{"compound": "Cu4Zn5", "space_group": "I4/mmm", "system": "(100) surface, 7.9 Å film", "method": "DFT-r2SCAN", "surface energy [J/m²]": 1.6}
{"compound": "Cd3Zn2TeSe4", "space_group": "Cm", "method": "DFT-PBEsol", "shear modulus (Hill average) [GPa]": 18.82, "Young's modulus (Hill average) [GPa]": 50.51, "highest zone-centre vibration of the computed cell [cm⁻¹]": 211.1, "energy of mixing from Cd3Zn2Se5 and Cd3Zn2Te5 in the Cm structure [meV/atom]": 10.34, "Poisson's ratio (Hill average)": 0.342, "longitudinal speed of sound in a polycrystal [km/s]": 3.716}
{"compound": "MnNi2Al3", "space_group": "P4/mmm", "system": "(110) surface, 5.9 Å film", "method": "optPBE-vdW", "magnetic moment [μB per atom]": 0.4}
{"compound": "Mg6CuZn", "space_group": "I4/mmm", "method": "DFT-HSE06", "theoretical band gap [eV]": 0.0}